rev-vdW-DF2//r²SCAN+rVV10 run on bare W(110), reaction MoF6 → MoF5* + F* at a full inhibitor layer of aniline (bound by aniline → C6H6N* + ½ H2; 2.7 per nm²), less one molecule per cell,, 1.48 nm² cell (remark: not checked against measurements) finished: reaction energy before product desorption, relative to the separated reactants = -4.15 eV
r²SCAN+rVV10 run on amorphous HfO2 surface with an OH density of 6.7 nm⁻², reaction O-H* + Mo(cht)(CO)3 → O-Mo(CO)3(cht·H)* (Mo(cht)(CO)3 = tricarbonyl(cycloheptatriene)molybdenum), 1.19 nm² supercell (remark: not checked against measurements; one patch of a glass that a learned potential made) finished: ΔE_rxn (separated reactants → adsorbed products, surface annealed) = -0.64 eV
HSE06-D3(BJ)//r²SCAN+rVV10 run on Si(100)-(2×1), with one NH2 and one H on each dimer, and every NH2 on the same side of the row, reaction N-H* + MoOCl4 → N-MoOCl3* + HCl, 1.18 nm² cell (remark: not checked against measurements) finished: reaction energy from the separated reactants to the separated products = -0.54 eV
rev-vdW-DF2//r²SCAN+rVV10 run on bare Ru(0001), reaction Ru(tmm)(CO)3 → Ru(tmm)(CO)2* + CO* (Ru(tmm)(CO)3 = tricarbonyl(trimethylenemethane)ruthenium) at a full inhibitor layer of 1-hexene (bound by BuCHCH2 → C6H11* + ½ H2; 4.4 per nm²), less one molecule per cell,, 1.57 nm² cell (remark: not checked against measurements; other bonds change too; the inhibitors move aside, over an unknown barrier) finished: reaction energy before product desorption, relative to the separated reactants = -1.48 eV
optB88-vdW//r²SCAN+rVV10 run on amorphous SiO2 surface with an OH density of 4.1 nm⁻², reaction O-H* + Ir(MeCp)(chd) → O-Ir(MeCp)(chd·H)* (Ir(MeCp)(chd) = (1,3-cyclohexadiene)(methylcyclopentadienyl)iridium), 1.45 nm² supercell (remark: not checked against measurements; one patch of a glass that a learned potential made; the slab has a lower form) finished: reaction energy before product desorption, relative to the separated reactants = -1.32 eV
RPBE//r²SCAN+rVV10 run on bare Cu(111), reaction C2H5S2* → C2H5S* + S* at a full inhibitor layer of 1,2-ethanedithiol (bound by ethanedithiol → C2H5S2* + ½ H2; 6.1 per nm²), 1.48 nm² cell (remark: r2SCAN+rVV10 missed its lab check on layers' densities and losses; the products may lie far above their lowest places) finished: energy of reaction to the adsorbed products = 0.63 eV
ωB97M-V//r²SCAN+rVV10 run on pristine amorphous Al2O3, reaction Ru(tmm)(CO)3 → Ru(tmm)(CO)2* + CO (Ru(tmm)(CO)3 = tricarbonyl(trimethylenemethane)ruthenium) at a full inhibitor layer of (dimethylamino)trimethylsilane (bound by SiMe3(NMe2) → SiC4H12N* + CH3*; 0.9 per nm²), 1.11 nm² supercell (remark: not checked against measurements; one patch of a glass that a learned potential made) finished: reaction energy before product desorption, relative to the separated reactants = 0.22 eV
r²SCAN+rVV10 run on β-Si3N4(0001) with 6.0 × 10¹⁴ cm⁻² OH and 6.0 × 10¹⁴ cm⁻² NH, reaction O-H* + Si(nPr)(OMe)3 → O-Si(nPr)(OMe)2* + MeOH (Si(nPr)(OMe)3 = trimethoxy(propyl)silane), 1.50 nm² supercell (remark: not checked against measurements; the slab has a lower form) finished: reaction energy before product desorption, relative to the separated reactants = -0.82 eV, reaction energy from the separated reactants to the separated products = -0.72 eV, E_des of the gaseous product = 0.11 eV